Computed values

At the r2SCAN+rVV10 level, Sr3Pt2Sb2I (space group #166) shows a surface energy weighted by Wulff facet area fractions of 0.67 J/m^2, a fraction of the Wulff shape covered by the predominant {hkl} family of 30 %, a flatness of the equilibrium crystal shape of 1.84, an elongation of the Wulff shape of 1, a Wulff shape sphericity Ψ of 0.90 and an E_f of a 5 nm nanoparticle of -1.119 eV atom⁻¹.
At the DFT (r2SCAN) level, TiGa3 (space group #221) shows a surface energy weighted by Wulff facet area fractions of 0.42 J/m^2, a flatness of the equilibrium crystal shape of 1, an elongation of the Wulff shape of 1 and an E_f of a 5 nm nanoparticle of -0.268 eV atom⁻¹.
According to DFT (r2SCAN), Ti7N8 (space group #215) has a surface energy weighted by Wulff facet area fractions of 1.23 J/m^2, a fraction of the Wulff shape covered by the predominant {hkl} family of 100 %, a flatness of the equilibrium crystal shape of 1, an elongation of the Wulff shape of 1, a Wulff shape sphericity Ψ of 0.81 and an E_f of a 5 nm nanoparticle of -1.692 eV atom⁻¹.
According to r2SCAN+rVV10, SbP4 (space group #10) has a surface energy weighted by Wulff facet area fractions of 0.39 J/m^2, a fraction of the Wulff shape covered by the predominant {hkl} family of 23 %, a flatness of the equilibrium crystal shape of 1.87, an elongation of the Wulff shape of 1.53, a Wulff shape sphericity Ψ of 0.81 and an E_f of a 5 nm nanoparticle of 0.138 eV atom⁻¹.
According to DFT (r2SCAN), Ti6O7 (space group #225) (remark: with most of the surface rearranged) has a surface energy weighted by Wulff facet area fractions of 1.49 J/m^2, a flatness of the equilibrium crystal shape of 1, an elongation of the Wulff shape of 1, a Wulff shape sphericity Ψ of 0.93 and an E_f of a 5 nm nanoparticle of -2.773 eV atom⁻¹.
At the DFT (r2SCAN) level, gallium tantalate (GaTaO4) (space group #12) shows a surface energy weighted by Wulff facet area fractions of 0.90 J/m^2, a fraction of the Wulff shape covered by the predominant {hkl} family of 34 %, a flatness of the equilibrium crystal shape of 1.18, an elongation of the Wulff shape of 1.04, a Wulff shape sphericity Ψ of 0.85 and an E_f of a 5 nm nanoparticle of -2.578 eV atom⁻¹.
At the DFT (r2SCAN) level, L12 CrPt3 (space group Pm-3m) shows a surface energy weighted by Wulff facet area fractions of 1.96 J/m^2, a flatness of the equilibrium crystal shape of 1, an elongation of the Wulff shape of 1, a Wulff shape sphericity Ψ of 0.93 and an E_f of a 5 nm nanoparticle of -0.100 eV atom⁻¹.
According to r2SCAN+rVV10, Li9Ba2Cu19 (space group #164) (remark: with most of the surface rearranged) has a surface energy weighted by Wulff facet area fractions of 0.52 J/m^2, a fraction of the Wulff shape covered by the predominant {hkl} family of 67 %, a flatness of the equilibrium crystal shape of 4.17, an elongation of the Wulff shape of 1, a Wulff shape sphericity Ψ of 0.67 and an E_f of a 5 nm nanoparticle of 0.119 eV atom⁻¹.
According to DFT (r2SCAN), CdTi2O5 (space group #63) has a surface energy weighted by Wulff facet area fractions of 0.83 J/m^2, a fraction of the Wulff shape covered by the predominant {hkl} family of 30 %, a flatness of the equilibrium crystal shape of 1.18, an elongation of the Wulff shape of 1.04, a Wulff shape sphericity Ψ of 0.92 and an E_f of a 5 nm nanoparticle of -2.705 eV atom⁻¹.
According to r2SCAN+rVV10, Ba16Hf8S35 (space group #5) has a surface energy weighted by Wulff facet area fractions of 0.38 J/m^2, a fraction of the Wulff shape covered by the predominant {hkl} family of 63 % and a flatness of the equilibrium crystal shape of 3.1.
According to DFT (r2SCAN), monoclinic Dy2O3 (space group C2/m) has a surface energy weighted by Wulff facet area fractions of 1.13 J/m^2, a fraction of the Wulff shape covered by the predominant {hkl} family of 26 %, a flatness of the equilibrium crystal shape of 1.25, an elongation of the Wulff shape of 1.03, a Wulff shape sphericity Ψ of 0.88 and an E_f of a 5 nm nanoparticle of -3.753 eV atom⁻¹.
According to r2SCAN+rVV10, CuHgZn14 (space group #187) (face: (0 0 1)) has a surface energy weighted by Wulff facet area fractions of 0.78 J/m^2, a flatness of the equilibrium crystal shape of 1.28, an elongation of the Wulff shape of 1, an E_f of a 5 nm nanoparticle of 0.115 eV atom⁻¹ and an area fraction of {0001} facets in the Wulff shape of 39 %.